Simulation summary

1. MoSeTe (space group P63mc), sheet, 1 layer: PBE+D3(BJ) energy of formation -0.3 eV/atom
2. fcc copper(111), 4.1 Å film: BLYP (remark: doubtful: the k-mesh, or the interpolation on it, may be too coarse) work function 4.5 eV; vs measured: work function = 4.94 eV (fcc, single crystal, (111) face, photoemission)